{"compound": "orthorhombic SrIr2B2", "space_group": "Fddd, No. 70", "method": "DFT (LDA)", "calculated band gap [eV]": 0.00}
{"compound": "BaV5O8", "space_group": "P4/m", "method": "PBEsol+DMFT", "calculated band gap [eV]": 0.00}